r²SCAN ΔSCF on r²SCAN+rVV10 geometries run on adsorbate-free Ru (0001) facet, surface Ru atom (bonded to 9 Ru, and to Cl of the adsorbate; level with the adsorbate-free surface's top heavy atom; one of 11 alike) beside reacted SnCl4 (split into Sn (on Ru) and 4 × Cl (on Ru)), adsorbed at a surface density of 0.99 × 10¹⁴ per cm² (remark: its lab check passed, but had no case like this; other products may be lower) finished: Fermi-referenced Ru 3d5/2 XPS binding energy calibrated to a single measured peak = 279.74 eV, binding energy offset of the ruthenium 3d5/2 photoemission peak from the substrate's own peak = -0.25 eV, Ru 3d5/2 XPS shift due to initial-state effects, measured from the substrate's own peak = -0.20 eV, core-hole screening contribution to the Ru 3d5/2 BE shift relative to the substrate signal = -0.05 eV